Calculated properties

We ran PBEsol on Cu substituting for Ir at the coincidence interface of IrAl(110) with O-terminated α-quartz SiO2(0001) (one solute atom per 1.27 nm², matched at 10:6 surface cells, rotated by 0°, SiO2 strained by 1.4% and -0.6%) (remark: not checked against measurements; an idealized interface, with no sites tried inside the SiO2; the partner has distorted) and found that its segregation energy from a substitutional site in bulk IrAl (negative if bound) (most stable site) is -1.98 eV.
When S_Ir at the Σ3 (111)[1-10] STGB in CsCl-type IrAl (Ir-site substitution at the site of greatest compression, GB area per solute 0.62 nm²) is calculated with r2SCAN (remark: not checked against measurements; the solute relaxes over 1 Å off that site), the segregation energy from a substitutional site in bulk IrAl (negative if bound) is -1.13 eV.
We ran RPBE on S substituting for Al at the coincidence interface of IrAl(110) with Ta-terminated WC-type TaN(0001) (one solute atom per 1.14 nm², matched at 9:16 surface cells, rotated by 5.9°, TaN strained by -0.4% and -4.2%) (remark: not checked against measurements; an idealized interface, with no sites tried inside the TaN) and found that its segregation energy from a substitutional site in bulk IrAl (negative if bound) (most stable site) is -1.77 eV.